Calculated properties

With r2SCAN ΔSCF on r2SCAN+rVV10 geometries, we obtain for a surface O atom (bonded to H and 2 Zn; accepting an H bond from O, donating an H bond to O; 0.2 Å above the adsorbate-free surface's top heavy atom) beside the adsorbed product of the step O-ZnEt* + O3 → O-Zn(CH2CH2-OOOH)* (earlier: ZnEt2 binds at O-H and loses Et as C2H6) on hydroxylated wurtzite ZnO(0001), with 5.6 bridging OH per nm² (coverage 0.92 per nm²) (remark: its lab check passed, but had no case like this; the slab has an unscreened polarization field; the product may have lower forms) a final-state component of the O 1s CLS (referenced to the substrate line) of 0.97 eV.